DFT results

1. ordered CaTe0.2Se0.8 (I4/m): r2SCAN+rVV10 cv at 298 K 0.370 J/(g K)
2. alpha-zinc phosphate, at 300 K: r2SCAN frequency at 50% cumulative lattice thermal conductivity for 100 nm grains 53 cm^-1, frequency at 90% cumulative lattice thermal conductivity for 100 nm grains 145 cm^-1
3. K2PdAs2 (Cmcm): HSE06+SOC intrinsic σ/τ along the a axis at 900 K 0.0041 ×10¹⁸ per Ω m s, intrinsic σ/τ along b at 900 K 0.00046 ×10¹⁸ per Ω m s, intrinsic c-axis conductivity normalised by the relaxation time τ at 900 K 0.0035 ×10¹⁸ per Ω m s
4. Sr3YRhO6 (R-3c), at 300 K: r2SCAN phonon thermal conductivity in the a direction inside one 100 nm grain 3.5 W m-1 K-1, intragranular κ_lat along the b axis (grain size 100 nm) 3.5 W m-1 K-1, c-axis lattice thermal conductivity of a single 100 nm grain 6.3 W m-1 K-1
5. CeTeCl (P4/nmm), at 300 K: r2SCAN+rVV10 phonon thermal conductivity in the a direction inside one 100 nm grain 3.5 W m-1 K-1, intragranular κ_lat along the b axis (grain size 100 nm) 3.5 W m-1 K-1, c-axis lattice thermal conductivity of a single 100 nm grain 2.3 W m-1 K-1
6. MgBeTe2 (P-4m2): r2SCAN+rVV10 and r2SCAN centre wavenumber of the strongest Raman band 74 cm^-1, area percentage of the strongest Raman peak 31, absolute Raman efficiency of the dominant peak 180 ×10⁻⁹ per cm per sr, summed Raman efficiency ΣS_i (all peaks) 590 ×10⁻⁹ per cm per sr, average ion-clamped dielectric constant 5.93
7. Ca4BiSbS (I4mm): r2SCAN+SOC (remark: The undoped crystal's own electrons and holes change the coefficient by 10 μV/K or more up to 10¹⁸ per cm³ at 900 K, and the second set's often at heavier doping and lower temperature too. Those values hang on the gap, and on giving electrons and holes the same relaxation time. r2SCAN usually makes a gap too narrow. HSE06 gives these bands a gap of 1.03 eV) intrinsic a-axis thermopower at 600 K -180 μV/K, intrinsic a-axis thermopower at 900 K -96 μV/K, intrinsic c-axis thermopower at 600 K 615 μV/K, intrinsic c-axis thermopower at 900 K 452 μV/K
8. AlCr5Se8 (F-43m), at 600 K: r2SCAN κ_lat 4.7 W m-1 K-1, κL (isotopically pure) 4.8 W m-1 K-1, polycrystalline lattice thermal conductivity (100 nm grain size) 2.7 W m-1 K-1, lattice component of thermal diffusivity 2.5 mm²/s, ρc_v 1.91 MJ/(m³ K), heat-capacity-weighted anharmonic linewidth (% of frequency) 1.6